Computed values

Calculations on the reaction MoCl5 → MoCl4* + Cl* at a full inhibitor layer of (dimethylamino)trimethylsilane (bound by SiMe3(NMe2) → SiC5H14N* + ½ H2; 1.9 per nm²) on clean Cu(110) surface (1.08 nm² cell) with r²SCAN+rVV10 (remark: not checked against measurements; the inhibitors move aside, over an unknown barrier) yield a reaction energy to the adsorbed products, relative to the separated reactants of -4.16 eV.